harmonic transition-state theory on RPBE//rev-vdW-DF2 predicts that the reaction N2H4* → NH2NH* + H* on Mo(110) precovered with 7.1 NH per nm² (1.12 nm² cell) (remark: the layer has a lower arrangement that the search missed; the layer rearranges into a higher form than its reference, and a lower one may exist; the search may have missed a lower arrangement of the layer) has a log10(k$_{1}$/s⁻¹), forward step, T = 200 °C of 6.5, a log10(k$_{1}$/s⁻¹), forward step, T = 300 °C of 7.7 and a log10(k$_{1}$/s⁻¹), forward step, T = 400 °C of 8.5.
harmonic transition-state theory on RPBE//rev-vdW-DF2 gives the reaction RuO4* → RuO3* + O* on Al-terminated RuAl(100) precovered with 6.5 CH3 per nm² (1.07 nm² cell) (remark: the surface itself rearranges; the layer rearranges into a higher form than its reference, and a lower one may exist; the barrier may be too high, as the path starts above the reactants' lowest state; the saddle has no imaginary mode on a rigid slab; may be too fast, as any rise to the separated fragments isn't counted) a log10(k$_{1}$/s⁻¹), forward step, T = 200 °C of 3.0, a log10(k$_{1}$/s⁻¹), forward step, T = 300 °C of 4.8 and a log10(k$_{1}$/s⁻¹), forward step, T = 400 °C of 6.0.